The (100) surface of SrTi4O8 [P-1] (ending in 2 O over SrTi2, from the bulk band edges) was studied in r2SCAN+U, where its IP equals 3.93 eV. H at an interstitial site in AsCuMg [P4/nmm] (optimal growth conditions for forming the defect) was studied in r2SCAN with HSE06 band edges, where its formation energy ΔEf with the Fermi level at the center of the bandgap equals 1.99 eV.